DFT results

Q: What does ωB97M-V//r²SCAN+rVV10 give for the reaction [C4H12NSi]* + Mo(cht)(CO)3 → [C4H12NSi]Mo(cht)(CO)2* + CO (Mo(cht)(CO)3 = tricarbonyl(cycloheptatriene)molybdenum) at a full inhibitor layer of bis(dimethylamino)dimethylsilane (bound by SiMe2(NMe2)2 + H* → SiC4H12N* + C2H7N; 2.1 per nm²) on amorphous SiO2 with 4.1 OH/nm² (1.45 nm² cell) (remark: not checked against measurements; from a constrained structure, not a true saddle; one patch of a glass that a learned potential made; the reference layer relaxed to a lower form; the slab has a lower form)?
A: The transition-state level, with the zero of energy at the separated reactants is 0.38 eV and the activation energy from the adsorbed state is 1.30 eV.